Simulation summary

## Cs2BiSbO4 (space group C2, #5)
DFT-PBEsol results
average high-frequency dielectric constant: 3.667

## YThNi4B4C2 (space group Cmmm, #65)
SevenNet-0 (machine-learned potential) results
formation energy from the elements: -0.54 eV/atom

## W2MoSi6 (space group C222)
DFT-PBE results
min. optical phonon freq. at Γ (imag. as negative): 152.7 cm^-1

## ordered Sn0.2Ge0.1Si0.7 (space group Cm, #8), substitutional boron on the silicon site (site 4 of 7), dopant: B, 14.3%
DFT-r2SCAN results
calculated ε(lowest unoccupied) − ε(highest occupied): 0.000 eV